1. TbCu3Fe4O12 in #204: r2SCAN+U mean on-site interatomic force constant (IFC) for Tb 116 N/m, mean on-site interatomic force constant (IFC) for Cu 359 N/m, mean on-site interatomic force constant (IFC) for Fe 243 N/m, mean on-site interatomic force constant (IFC) for O 206 N/m
2. InGaO3 in #148: r2SCAN mean on-site interatomic force constant (IFC) for In 278 N/m, mean on-site interatomic force constant (IFC) for Ga 254 N/m, mean on-site interatomic force constant (IFC) for O 212 N/m
3. Zn2Mn3O8 in #12: r2SCAN+U mean on-site interatomic force constant (IFC) for Zn 143 N/m, mean on-site interatomic force constant (IFC) for Mn 478 N/m, mean on-site interatomic force constant (IFC) for O 241 N/m
4. Ba2Ag2NpS5 in #12: r2SCAN+rVV10 mean on-site interatomic force constant (IFC) for Ag 61 N/m, mean on-site interatomic force constant (IFC) for Ba 72 N/m, mean on-site interatomic force constant (IFC) for Np 184 N/m, mean on-site interatomic force constant (IFC) for S 98 N/m
5. Ac6OsO12 in #148: r2SCAN mean on-site interatomic force constant (IFC) for Ac 193 N/m, mean on-site interatomic force constant (IFC) for Os 576 N/m, mean on-site interatomic force constant (IFC) for O 136 N/m
6. Ca2RuO4 in P21/c: r2SCAN mean on-site interatomic force constant (IFC) for Ca 117 N/m, mean on-site interatomic force constant (IFC) for Ru 474 N/m, mean on-site interatomic force constant (IFC) for O 166 N/m
7. zinc-blende InAs in F-43m: r2SCAN+rVV10 mean on-site interatomic force constant (IFC) for In 130 N/m, mean on-site interatomic force constant (IFC) for As 152 N/m
8. Rb2NiF4 in #139: r2SCAN+U mean on-site interatomic force constant (IFC) for Rb 51 N/m, mean on-site interatomic force constant (IFC) for Ni 219 N/m, mean on-site interatomic force constant (IFC) for F 82 N/m
9. ScSe3 in #63: r2SCAN+rVV10 mean on-site interatomic force constant (IFC) for Sc 94 N/m, mean on-site interatomic force constant (IFC) for Se 94 N/m
10. BaSrZnS3 in #62: r2SCAN+rVV10 mean on-site interatomic force constant (IFC) for Ba 79 N/m, mean on-site interatomic force constant (IFC) for Sr 77 N/m, mean on-site interatomic force constant (IFC) for Zn 104 N/m, mean on-site interatomic force constant (IFC) for S 97 N/m
11. α-Ti2Se: r2SCAN mean on-site interatomic force constant (IFC) for Ti 152 N/m, mean on-site interatomic force constant (IFC) for Se 192 N/m
12. BaHI in #129: r2SCAN+rVV10 mean on-site interatomic force constant (IFC) for Ba 69 N/m, mean on-site interatomic force constant (IFC) for H 34 N/m, mean on-site interatomic force constant (IFC) for I 42 N/m